DFT results

isolated Ni adatom at the A-type step (square microfacet) of Ir(111) | transition-state theory on RPBE with r2SCAN+rVV10's prefactor (remark: the same calculation in r2SCAN+rVV10 missed its lab check on barriers; functionals disagree on its spin) | rate per path of hopping on the terrace (25 °C): 2.1e+09 s⁻¹ | rate per path of hopping on the terrace (100 °C): 8.9e+09 s⁻¹ | rate per path of hopping on the terrace (250 °C): 4.7e+10 s⁻¹ | rate per path of hopping on the terrace (400 °C): 1.2e+11 s⁻¹
isolated Nb adatom at the A-type step (square microfacet) of Pd(111) | transition-state theory on r2SCAN+rVV10 with PBEsol's prefactor (remark: this method missed its lab check on barriers; the adatom is metastable, as it's lower once it enters or rearranges the surface; the slab's magnetism may be an artefact; the prefactor is assumed, and may be tenfold off) | rate per path of hopping on the terrace (25 °C): 1.8e+11 s⁻¹